Calculated properties

## wurtzite-derived ZnSiN2, geometry optimized with r2SCAN
CAM-B3LYP results
theoretical band gap: 8.1 eV